Computed values

When a-Si$_2$N$_2$O with NH$_2$, OH and NH at 1.7, 3.4 and 3.4 per nm² respectively, after adsorption of 0.8 HF per nm² (surface area of 1.18 nm² per cell) is calculated with r2SCAN+rVV10 (remark: a rebuilt layer, which a real surface needn't reach; from a provisional projection; one patch of a glass that a learned potential made; the starting surface has a lower form), the mean ICOHP of the intact back bonds to N, O before the modification (surface Si bonded to 1 F of the added atoms) is -8.08 eV and the mean ICOHP of the intact back bonds to N, O after the modification (surface Si bonded to 1 F of the added atoms) is -8.43 eV.